r²SCAN predicts that In incorporated on the Zn sublattice in Hf₃Pd₂CuZn₃ (P6̄2m) (In doping level: 11.1%) has an electronic density of states near the Fermi level (within about 0.4 eV) of 0.530 states/eV per atom. r²SCAN gives a Ni₇In₃(100) slab (C2/m) (19.5 Å thick film) an electronic density of states near the Fermi level (within about 0.2 eV) of 0.941 states/eV per atom. r²SCAN predicts that a neutral Sn vacancy in SrSnGeO₅ (C2/c) (supercell of 32 atoms) has a total spin moment per cell of 4 μB and a maximum spin magnetic moment on a single atom of 0.965 μB. HSE06 gives a FrKI₂(101̄0) slab (R3̄m) (9.0 Å thick film) a calculated band gap Eg of 3.46 eV. LDA predicts that a neutral Zr vacancy in MgZrGa₆ (P4/mmm) (32-atom host supercell, chemical potentials taken from the elemental phases) (remark: doubtful: it includes the strain energy of another functional's geometry) has a formation energy E_f of 2.60 eV. r²SCAN gives a neutral La vacancy in La₂Cu₃MnGe₄ (P4̄m2) (30-atom host supercell, chemical potentials taken from the elemental phases) a formation energy E_f of 4.74 eV. LDA gives the (100) surface of Pb2HgS3 (C2/m) (18.0 Å film) an electron affinity (EA) of 4.20 eV. LDA gives YInSe₃ (P3m1) a harmonic average of the effective mass of holes over crystal directions of 0.440 m₀.